Calculated properties

Task: estimate the HSE06 result for indium replacing hafnium in hafnia (HfO2) (#29) (charge -2, spin 1/2, about C1 symmetry, nucleus: O with 2 Hf at 2.03 Å and 1 In at 2.15 Å, 2.15 Å from the atom with the most spin) (remark: this charge is never the stable one; the electron may be partly the host's own).
Answer: principal ¹⁷O hyperfine value (smallest in size) -101 MHz, principal ¹⁷O hyperfine value (middle in size) -101 MHz, principal ¹⁷O hyperfine value (largest in size) -127 MHz and core-polarization part of the isotropic ¹⁷O hyperfine coupling 5.38 MHz

Task: estimate the HSE06 result for C on O's site next to Ga on Al's site in alpha-Al2O3 (R-3c) (charge +1, spin 1/2, about C1 symmetry, nucleus: O with 1 C at 1.52 Å and 3 Al at 1.86 to 2.08 Å, 1.52 Å from the atom with the most spin) (remark: this charge is never the stable one).
Answer: principal ¹⁷O hyperfine value (smallest in size) 2.07 MHz, principal ¹⁷O hyperfine value (middle in size) 5.04 MHz, principal ¹⁷O hyperfine value (largest in size) -20.9 MHz and core-polarization part of the isotropic ¹⁷O hyperfine coupling 4.24 MHz

Task: estimate the HSE06 result for molybdenum replacing zirconium in monoclinic zirconium dioxide (charge -1, spin 3/2, about C1 symmetry, nucleus: O with 2 Zr at 2.04 to 2.08 Å and 1 Mo at 2.06 Å, 2.06 Å from the atom with the most spin).
Answer: principal ¹⁷O hyperfine value (smallest in size) -0.62 MHz, principal ¹⁷O hyperfine value (middle in size) -2.32 MHz, principal ¹⁷O hyperfine value (largest in size) 3.91 MHz and core-polarization part of the isotropic ¹⁷O hyperfine coupling 1.17 MHz

Task: estimate the HSE06 result for silicon replacing yttrium paired with an oxygen monovacancy in cubic yttria (charge +2, spin 1/2, on the Y site with 6 O at a mean 2.28 Å, about C1 symmetry, nucleus: O with 1 Si at 1.68 Å and 3 Y at 2.46 to 2.76 Å, 2.46 Å from the atom with the most spin).
Answer: principal ¹⁷O hyperfine value (smallest in size) -11.2 MHz, principal ¹⁷O hyperfine value (middle in size) -11.3 MHz, principal ¹⁷O hyperfine value (largest in size) -18.2 MHz and core-polarization part of the isotropic ¹⁷O hyperfine coupling 1.44 MHz